Simulation summary

Q: What does r²SCAN give for an atomically thin sheet of BiSbOS₂?
A: The energy of mixing from Sb2OS2 and Bi2OS2 as such sheets is 3.941 meV/atom.

Q: What does r²SCAN give for an atomically thin sheet of Bi₃SbO₂S₄?
A: The energy of mixing from Sb2OS2 and Bi2OS2 as such sheets is -23.09 meV/atom.